DFT results

crystal, space group, system, experiment, theory, result
BeAlAsTe, P63mc, -, -, r²SCAN, volume 23 Å³ per atom
Mg₄Mo₃O₁₆W₃, #156, compare: mixture, -, RPBE against the same mixture relaxed again, energy in RPBE above the mixture of its competing phases 36 meV per atom
Ca₃O₈V₂, #12, -, -, G₀W₀@r2SCAN, "complexity factor of the electrons by G0W0 1.9; electron mass by G0W0, in the lightest direction 1.65 mₑ; electron mass by G0W0, in the heaviest direction 2.47 mₑ; assured complexity factor of the electrons by G0W0 1.8; assured density-of-states mass of the electrons by G0W0 3.15 mₑ"
Mo₃Si₄, #139, -, -, "r2SCAN, from the optical spectrum", plasma energy of the free electrons 2.43 eV
wurtzite ZnS, P63mc, -, "ZnS (F-43m): formation enthalpy -205.98 kJ/mol (298 K, more stable of two crystalline forms)", r²SCAN, formation energy -1.0 eV per atom
chalcopyrite CdGeP₂, #122, -, band gap 1.8 eV (0 K), HSE06, calculated band gap 1.7 eV
HfSiTe, #129, spin-orbit: if heavy, -, "Ziman's formula (on r2SCAN's electron-phonon coupling, with PBEsol's spin-orbit correction)", "rise of the phonon-limited resistivity with temperature at 300 K in r2SCAN, with any correction for spin-orbit coupling 0.396 % per K"
As₂HfO₇, #14, -, -, "a calculation of effective masses (r2SCAN on HSE06's structure, without spin-orbit coupling)", "density-of-states mass of the electrons 0.57 mₑ; density-of-states mass of the holes 7.22 mₑ; mean hole mass 10.01 mₑ; electrons' least distance to the next band, among the states near their edge 0.25 eV; electron mass in the lightest direction 0.54 mₑ; electron mass in the heaviest direction 0.62 mₑ"
O₁₂Tl₆U, #148, -, -, r²SCAN, shear modulus 35 GPa; Young's modulus 96 GPa
BAsO3, P212121, -, -, HSE06+D3, calculated band gap 5.2 eV
Cl₂HP₅Pt₅S₅, #7, -, -, r²SCAN, shear modulus 24 GPa; Young's modulus 58 GPa
BrCaCl₄NaSn, #14, -, -, r2SCAN+rVV10, density 3.33 g/cm³; energy above competing phases 22 meV/atom; cohesive energy 3.65 eV/atom
Ni₆O₈Si, #225, -, -, HSE06, calculated least direct gap 5.06 eV; density 5.97 g/cm³; energy above competing phases 7 meV/atom
NNb₂, #60, -, -, r²SCAN, shear modulus 141 GPa; Young's modulus 360 GPa
A15 IrMo₃, -, (2 1 0) face, -, r²SCAN, surface energy 3.0 J/m²
Al₂GaZn, #123, -, -, vdW-DF-cx, formation energy 0.0 eV per atom
N₄TiZr₃, #164, -, -, r2SCAN with the coupling to phonons, "Sommerfeld coefficient γ in r2SCAN, with any correction for spin-orbit coupling 4.18 mJ/(mol K²)"
L12 AgCu₃, -, -, -, r²SCAN, bulk modulus 143 GPa
BeSb₂Sn, #122, -, -, r2SCAN's bands fitted to HSE06's (with spin-orbit coupling), "band gap of the bands used, in HSE06 with spin-orbit coupling 0.28 eV"
Ca₂Mo₂O₁₂Rb₃V, #15, -, -, HSE06, lattice thermal conductivity along a at 300 K by the Boltzmann equation in HSE06 0.91 W/(m K); lattice thermal conductivity along b at 300 K by the Boltzmann equation in HSE06 0.69 W/(m K); lattice thermal conductivity along c at 300 K by the Boltzmann equation in HSE06 0.86 W/(m K); free path beyond which half of the heat is carried at 300 K by the Boltzmann equation in HSE06 5.3 nm; mean lattice thermal conductivity with one isotope of each element at 300 K by the Boltzmann equation in HSE06 0.86 W/(m K); share of the heat-carrying phonons' scattering that is by four-phonon collisions at 300 K by the Boltzmann equation in HSE06 26.7 %
Au₆InY₂, #139, -, -, r²SCAN, formation energy -0.7 eV per atom
MgO₂Sr, #62, -, -, r²SCAN, net magnetic moment 0.0 μB per atom
GeAt2, P-3m1, -, -, "HSE06, on the structure from r2SCAN+rVV10, of the electrons alone, at long wavelengths", birefringence in HSE06 0.594; refractive index in HSE06 2.999
rock-salt GaTe, #225, (1 1 1) face, -, r2SCAN+rVV10, surface energy 0.4 J/m²